Simulation summary

ordered SnSe1.75S0.25 (space group R3m) by PBEsol+D3(BJ) -> hole mass (harmonic mean over directions) 0.643 m_e